Simulation summary

a Co2Ni(101) slab (space group Immm, no. 71) was studied in r²SCAN, where its surface energy σ equals 2.22 J/m^2. copper(I) perrhenate (CuReO4) (space group Cmcm, no. 63) (elements: metals) was studied in r²SCAN, where its minimum site-exchange energy of two unlike atoms equals 4.97 eV. Within r²SCAN, Ir3CuBe4 (space group Im-3m, no. 229) is found to have a total magnetic moment per atom of 0.00 Bohr magnetons per atom. Within r²SCAN, Co2GeSb3 (space group Pm) is found to have a volume per atom of 19.0 Å³/atom.